## hexagonal NiPdSi (P-62m)
MACE-MPA-0 (machine-learned potential) results
elastic constant C44: 84.12 GPa
Poisson's ratio (Hill average): 0.403
longitudinal speed of sound in a polycrystal: 5.079 km/s
transverse speed of sound in a polycrystal: 2.044 km/s
elastic Debye temperature: 294.5 K

## Au6InSb (P-6m2)
MACE-MPA-0 (machine-learned potential) results
elastic constant C44: 8.79 GPa
highest zone-centre vibration of the computed cell: 114.2 cm⁻¹
Poisson's ratio (Hill average): 0.470
longitudinal speed of sound in a polycrystal: 2.675 km/s
transverse speed of sound in a polycrystal: 0.641 km/s
elastic Debye temperature: 80.86 K

## tetragonal Zr<sub>4</sub>PtSi (P4/mcc)
PET-MAD-S 1.6 (machine-learned potential) results
elastic constant C44: 61.92 GPa
Poisson's ratio (Hill average): 0.298
longitudinal speed of sound in a polycrystal: 4.823 km/s
transverse speed of sound in a polycrystal: 2.589 km/s
elastic Debye temperature: 316.8 K

## tetragonal Y<sub>2</sub>Pt<sub>4</sub>AgAl<sub>3</sub> (P-4m2)
MACE-MPA-0 (machine-learned potential) results
elastic constant C44: 29.30 GPa
Poisson's ratio (Hill average): 0.396

## hexagonal Y<sub>3</sub>NiGa<sub>3</sub>Si<sub>2</sub> (P-62m)
PET-OMat-S (machine-learned potential) results
elastic constant C44: 74.36 GPa
Poisson's ratio (Hill average): 0.263
longitudinal speed of sound in a polycrystal: 5.049 km/s
transverse speed of sound in a polycrystal: 2.865 km/s
elastic Debye temperature: 355.9 K

## Ta3MoGa2C2 (P3m1)
PET-MAD-S 1.6 (machine-learned potential) results
elastic constant C44: 113.9 GPa
Poisson's ratio (Hill average): 0.286
longitudinal speed of sound in a polycrystal: 4.907 km/s
transverse speed of sound in a polycrystal: 2.684 km/s
elastic Debye temperature: 370.4 K

## rhombohedral Y<sub>3</sub>Au<sub>2</sub>Al<sub>7</sub> (R-3m)
MACE-MPA-0 (machine-learned potential) results
elastic constant C44: 46.18 GPa
Poisson's ratio (Hill average): 0.278

## rhombohedral K<sub>2</sub>SrCr<sub>2</sub>O<sub>8</sub> (R-3m)
GGA-PBEsol results
elastic constant C44: 18.88 GPa
Poisson's ratio (Hill average): 0.321
longitudinal speed of sound in a polycrystal: 4.361 km/s
transverse speed of sound in a polycrystal: 2.239 km/s
elastic Debye temperature: 304.5 K